RbScH2P2O6 (P-3m1) by r²SCAN => hole self-trapping energy 0.57 eV, energy of the self-trapped hole level above the valence band maximum 1.65 eV